DFT results

Calculations on a ferroelectric o-phase (Pca21) HfO₂ (001) layer between two grounded W (110) contacts (ferroelectric thickness 10 cation layers, mismatch strain applied to the bcc W metal, abrupt junctions, one domain, P referred to centrosymmetric cubic fluorite) with r2SCAN+rVV10 (remark: not checked against measurements) yield an Ez in the film (+z along the out-of-plane polarization) of 2.1 MV/cm.
With r²SCAN, we obtain for an In atom (with a share of the trapped electrons; neighbours O at 2.16, 2.18, 2.23 and 2.28 Å; nearest metal Ga at 2.86 Å; 2.08 Å from the defect) at an O vacancy holding one H (charge -1; as H on metal; the missing O was bonded to 2 In, 1 Ga and 1 Zn; nearest metals Ga at 1.8 Å, In at 2.1 Å, In at 2.2 Å, Zn at 2.2 Å and In at 3.5 Å) in amorphous multicomponent oxide with In, Ga and Zn cations in a mole ratio of 5:1:3 (remark: a learned potential made the glass; it may ionize in a larger cell; metals trap two of the electrons, and in HSE06 such forms are almost never as stable as charge +1) a change in s-orbital occupation in the atomic sphere relative to the same atom in the defect-free structure of 0.13.
With HISS, we obtain for a near-interfacial (V_O + NH) defect in a-SiO₂/a-InGaZnO₄ heterostructure model 2 (2.3 angstroms inside the InGaZnO₄ (amorphous) from interface 1) (remark: one site in one model; the defect moves or rebonds away from this site; an unsure charge correction; a lower structure may be missing; the passivant doesn't stay bonded at the defect; includes a wider rearrangement of the stack; not checked against measurements) a defect passivation energy versus isolated N₂ and H₂ molecules, negative if exothermic, EF at mid-gap of amorphous InGaZnO₄ of 1.03 eV and a passivation reaction energy (negative if exothermic) from NH₃, releasing H₂, Fermi level at mid-gap of amorphous InGaZnO₄ of 2.25 eV.
With PBEsol on HSE06 geometries, we obtain for Ge_Al–Oᵢ in α-alumina (charge 0, spin 1/2, about C1 symmetry, nucleus: Ge with 6 O at 1.83 to 2.03 Å, part of the defect, 2.77 Å from the atom with the most spin) (remark: this charge is never the stable one) an e²qQ/h of ⁷³Ge of 29.4 MHz and an atomic spin population (Voronoi partitioning) of -0.004 electrons.
With RPBE, we obtain for a supported iron cluster of 3 atoms on uncovered CoSi₂(111) (Si-Co-Si trilayer-terminated) (lowest-energy geometry found, no chemical reaction with the support) (remark: the same calculation in r2SCAN+rVV10 missed its lab check; the flat form isn't level) an Eb = [n E_adatom/slab − E_cluster/slab − (n − 1) E_slab]/n of -0.57 eV, an E_detach (one atom to an isolated adatom) of -0.17 eV, a formation energy per metal atom (reference: bulk metal) of 0.01 eV and an Eb/n relative to isolated gas-phase atoms (positive = bound) of 4.26 eV.
With rev-vdW-DF2, we obtain for the reaction N2H4* → 2 NH2* on Rh(111) precovered with 2.5 Me-amd per nm² (1.57 nm² cell, Me-amd: N,N'-dimethylacetamidinate) (remark: this method missed its lab check on clean surfaces' barriers; any barrier to entering the layer is left out) a transition-state energy referenced to the vapor-phase reactant of -0.74 eV.
With r²SCAN, we obtain for decohesion between adjacent (100) planes in Ir₃Ta in Pm-3m (L12, cleavage-plane spacing 1.95 Å, Ir+Ta-terminated on one side and Ir-terminated on the other) (remark: not checked against measurements) an ideal work of separation to form two surfaces relaxed with (1×1) periodicity of 7.15 J m-2, a rigid W_sep (both faces together, unrelaxed) of 7.45 J m-2, a theoretical cohesive strength for rigid-block separation of 50.6 GPa, an opening δ at σ_max of 0.6 Å and a rigid decohesion energy per bond crossing the cleavage plane of 0.88 eV.
Calculations on vacancy-assisted potassium migration in MoC (molybdenum monocarbide) in P-6m2 (substituting for Mo, as a complex with a vacant Mo site) with PBEsol on r2SCAN geometries (remark: the same calculation in r2SCAN missed its lab check) yield an extrinsic diffusion activation energy (fixed vacancy concentration) of 1.53 eV.
With transition-state theory on PBE0-D3(BJ) on r2SCAN+rVV10 geometries, we obtain for one H2 molecule in As₂Se₃ glass (remark: not checked against measurements; a learned potential made the glass; uncertain by an order of magnitude or more; a real film may be far more permeable; in some cells a lower path may be missing, or the top is approximate, as no saddle converged) a log₁₀[P/(mol m⁻¹ s⁻¹ Pa⁻¹)] for the dilute gas at 25 °C, 5-cell median of -20.7, a log₁₀[P/(mol m⁻¹ s⁻¹ Pa⁻¹)] for the dilute gas at 200 °C, 5-cell median of -17.7 and a log₁₀[P/(mol m⁻¹ s⁻¹ Pa⁻¹)] for the dilute gas at 400 °C, 5-cell median of -16.1.
Calculations on one impact of a neutral 50 eV Ar atom on pristine monoclinic HfO₂(-111) (impact at θi = 30°, aimed 0.55 Å off Hf lying 1.2 Å below the top and 1.68 Å off O lying 0.6 Å below the top, slab held at 0 K, depths counted downward from the highest host atom, negative above it) with r2SCAN molecular dynamics (remark: one trajectory, not a mean) yield a PE gain (t = 24.9 fs) of 29.35 eV, a PE gain (t = 31.4 fs) of 6.02 eV, a PE gain (t = 37.6 fs) of 7.28 eV, a PE gain (t = 43.7 fs) of 9.45 eV, a PE gain (t = 55.8 fs) of 11.41 eV and a PE gain (t = 61.8 fs) of 11.79 eV.
Calculations on an O atom (bonded to 3 In and 1 Ga; 3.53 Å from the defect) at interstitial H (charge -1; as a hydroxyl; nearest metals Ga at 2.5 Å, In at 2.6 Å, In at 2.7 Å, Ga at 2.8 Å and In at 3.5 Å) in amorphous oxide of In and Ga in the atomic ratio 2:1 with LAK on r2SCAN geometries (remark: such values missed their lab check; a learned potential made the glass; it may ionize in a larger cell; metals trap two of the electrons, and in HSE06 such forms are almost never as stable as charge +1) yield a C_Q(¹⁷O) of 2.38 MHz.
With r²SCAN, we obtain for an O atom (bonded to 1 In and 3 Zn; 3.19 Å from the defect) at an O vacancy (charge +2; the missing O was bonded to 1 In and 3 Zn; nearest metals Zn at 2.2 Å, Zn at 2.2 Å, In at 2.6 Å, Zn at 2.6 Å and Zn at 3.5 Å) in amorphous oxide of In and Zn in the atomic ratio 1:3 (remark: such values missed their lab check; a learned potential made the glass) a C_Q(¹⁷O) of -3.49 MHz and a quadrupolar asymmetry of 0.13.